Simulation summary

HfTiO4 in Pmn21 by revPBE -> calculated band gap 2.17 eV [measured: HfTiO4 (orthorhombic, Pbcn): optical gap 3.42 eV (nanostructure, nanocrystalline sputtered film, allowed indirect transition, optical transmission)]
TiTaO₄ in Cmmm, -3% strain applied along the [010] axis by r²SCAN -> magnetic moment 0.14 μB/atom
ordered HgS₀.₅Se₀.₅ in P4̄m2, -0.5% strain applied along the [001] axis by PET-MAD-S 1.6 (machine-learned potential) (remark: without LO-TO splitting) -> highest zone-center phonon 217 cm-1
MgCuZn₄O₆ in P3m1, under biaxial strain of -1.5% in the (0001) plane by PBE -> strain normal to the (0001) plane 1.461 %
Cu₃Fe in Fm3̄m by MACE-MPA-0 (machine-learned potential) -> volume 12.1 Å³/atom
Bi2FeAlO6 in P4/mmm, at 6 GPa by SevenNet-l3i5 (machine-learned potential) -> volume 11.0 Å³/atom
Pb₂HfTaO₆ in P4/mmm, under biaxial strain of -1% in the (001) plane by PBEsol -> density of states within about 0.2 eV of the Fermi level 0.326 states/eV per atom, energy relative to the unstrained cell 3.922 meV/atom, mean in-plane stress, positive in tension -4.297 GPa
TaSi₅Ge₆ in P4̄m2, at 6 GPa by vdW-DF -> density of states within about 0.4 eV of the Fermi level 0.301 states/eV per atom
TiTaNbC₃ in P3m1, under biaxial strain of +0.75% in the (101̄0) plane by LDA -> density of states within about 0.2 eV of the Fermi level 0.321 states/eV per atom, energy relative to the unstrained cell 2.419 meV/atom, mean in-plane stress, positive in tension 4.826 GPa
GeSi7 in P-43m, +2% uniaxial strain along [111], other dimensions held by Tersoff (force field) (remark: without LO-TO splitting) -> highest zone-center phonon 516 cm-1
In₃Se₂S, 2D sheet, both in-plane lattice constants changed by +1% by PBEsol+D3(BJ) (remark: doubtful) -> electron affinity 4.57 eV
hafnium(II) bromide (HfBr₂), 2D sheet by r²SCAN -> mean distance to the nearest neighbour 2.750 Å, height between the outermost atoms 4.143 Å, lattice constant a 3.422 Å, lattice constant b 6.390 Å, mean distance from the Hf site to its 10 nearest neighbours 2.943 Å
WSiC₂ in P3m1, under biaxial strain of -1.2% in the (0001) plane by PBEsol -> density of states at the Fermi level 0.280 states/eV per atom, mean Fermi velocity 4.564 10⁵ m/s, energy relative to the unstrained cell 5.186 meV/atom, mean in-plane stress, positive in tension -6.037 GPa
MoTiC₂ in P6₃mc, at 6 GPa by PET-OMat-S (machine-learned potential) -> volume 11.7 Å³/atom
NaCaLaBr₆ in P312 by PBE -> hole mass (harmonic mean over directions) 1.232 m_e, shear modulus (Hill average) 8.81 GPa, Young's modulus (Hill average) 23.08 GPa, elastic constant C11 30.63 GPa, elastic constant C12 15.34 GPa
CdHgSeTe in P3m1, under biaxial strain of -1% in the (0001) plane by SevenNet-l3i5 (machine-learned potential) -> energy relative to the unstrained cell 1.332 meV/atom, mean in-plane stress, positive in tension -0.639 GPa
strontium aluminum tantalate (Sr₂AlTaO₆) in P4/mmm, ε_biax = +1.5% in the (001) plane, all other strains zero by PBE -> energy relative to the unstrained cell 6.971 meV/atom, mean in-plane stress, positive in tension 6.009 GPa
NaLiAsPN₄ in I4̄, -1.5% strain applied along the [001] axis by PBEsol -> mean transverse strain 0.463 %
ordered AgCl₀.₅Br₀.₅ in P4/nmm by GFN1-xTB (tight binding) -> calculated band gap 1.54 eV
hafnium germanate (HfGeO₄) in Cmmm by GW (G₀W₀@PBE) -> calculated band gap 2.96 eV
silicon(IV) oxide (SiO₂) in P6₃22, at 4 GPa by MACE-MPA-0 (machine-learned potential) -> lowest optical phonon at the zone centre (negative if imaginary) -55.52 cm⁻¹
WMoS4 in P-6m2 by LDA -> volume 17.0 Å³/atom
KPb₂Br₅ in I4/mcm by PBEsol -> electron effective mass 0.47 m_e
PdPt₂Si₃ in P4mm by LDA -> formation energy -0.64 eV/atom